Calculated properties

With r2SCAN+rVV10, we obtain for P213 RuSi(100) on P213 OsSi(100) a W_sep of 5.41 J/m2, a shortest film–substrate distance of 2.37 Å and an interfacial dipole of -0.203 eV.
Calculations on cubic YPt₃(111) on hexagonal Ru(0001), coincidence cell 2 with r2SCAN+rVV10 yield a W_sep of 4.00 J/m2, a shortest film–substrate distance of 2.58 Å and a ΔΦ (YPt₃ relative to Ru) of -0.873 eV.
Calculations on cubic CoSi₂(111) on hexagonal NdGa₂(0001) with r2SCAN+rVV10 yield a W_sep of 2.81 J/m2, a shortest film–substrate distance of 2.80 Å and a ΔΦ (CoSi₂ relative to NdGa₂) of 1.63 eV.
Calculations on P42/mnm MgF2(100) on Fm-3m PbS(100), fit 2 with r2SCAN+rVV10 yield a W_sep of 0.232 J/m2, a shortest film–substrate distance of 2.89 Å and an interfacial dipole of 0.230 eV.